Gd2Si2O7 (P21/c) by DFT-HSE06 -> calculated least direct gap 6.43 eV, calculated band gap with spin-orbit coupling 6.27 eV
Mn2InSbO6 (P-1) by r²SCAN+U -> density 5.85 g/cm³